Calculated properties

Ba$_2$MnHgS$_4$ [P4/mmm], under +3% shear between [100] and [001]
functional: HSE06
theoretical E$_g$: 0.00 eV

Sn$_2$GeSiO$_8$ [R3m]
functional: PBEsol
theoretical E$_g$: 2.18 eV